DFT results

1. Hf3Fe4Si4 (space group Immm), no spin: PBE G 104 GPa, modulus of elasticity 263 GPa
2. AlPt2Sc2 (space group No. 12): r2SCAN net magnetic moment μ 0.00 μ_B/atom
3. BaCrTiF7 (space group Cc): r2SCAN theoretical density 4.37 g/cm3, decomposition energy ΔE_d (compound minus competing phases) 53 meV atom⁻¹, cohesive energy 5.18 eV atom⁻¹
4. Ge2Mn3Nb3Sb (space group No. 189): PBE ΔH_f -0.22 eV atom⁻¹
5. Li4O3Pd (space group No. 47): HSE06 theoretical band gap 2.96 eV
6. VW6Os (space group I4/mmm): r2SCAN cell volume per atom 15.4 Å³/atom
7. chalcopyrite AuInSe2: r2SCAN ΔH_f -0.38 eV atom⁻¹
8. SrRh2Cu3 (space group P6/mmm): r2SCAN theoretical density 8.26 g/cm3, cohesive energy 4.21 eV atom⁻¹, electronic DOS g(E_F) 0.634 per eV per atom